[r2SCAN] chlorine-doped ZnTe (F-43m) with a dopant concentration of 5.6×10²⁰ atoms/cm³ (3.12% of the tellurium replaced), periodic array of neutral dopants, at the undoped r2SCAN+rVV10 lattice, no spin-orbit coupling (remark: not checked against measurements; its carriers are neither clearly free nor bound): position of the L conduction-band minimum relative to Ec before doping = 0.355 eV
[HSE06 on r2SCAN geometries] AlSb (F-43m) with Ge on 3.12% of the Sb sites (5.4×10²⁰ cm⁻³), periodic array of neutral dopants, at the undoped r2SCAN+rVV10 lattice, no spin-orbit coupling (remark: not checked against measurements): position of the L conduction-band minimum relative to Ec before doping = 0.191 eV, change in L-valley energy upon doping, measured from the conduction band edge = -0.007 eV, Ec(Γ) − E_CBM in the undoped host = 0.527 eV, Δ(EΓ − Ec) of the Γ conduction valley on doping = -0.023 eV
[LAK on r2SCAN geometries] Te-substituted GaSb (F-43m, Sb-site dopant fraction 6.25%, dopant concentration 1.1×10²¹ cm⁻³), periodic array of neutral dopants, at the undoped r2SCAN+rVV10 lattice, no spin-orbit coupling (remark: not checked against measurements): position of the L conduction-band minimum relative to Ec before doping = 0.132 eV, change in L-valley energy upon doping, measured from the conduction band edge = 0.048 eV, CBM-referenced energy of the pristine host's conduction valley at 0.81 of the Γ→X path = 0.467 eV, change with doping in the height above the conduction band edge of the valley lying 0.81 of the way from Γ to X = 0.061 eV
[r2SCAN] Te-substituted GaP (F-43m, P-site dopant fraction 6.25%, dopant concentration 1.5×10²¹ cm⁻³), periodic array of neutral dopants, at the undoped r2SCAN lattice, no spin-orbit coupling (remark: not checked against measurements): position of the L conduction-band minimum relative to Ec before doping = 0.186 eV, change in L-valley energy upon doping, measured from the conduction band edge = 0.089 eV, Ec(Γ) − E_CBM in the undoped host = 0.485 eV, Δ(EΓ − Ec) of the Γ conduction valley on doping = 0.179 eV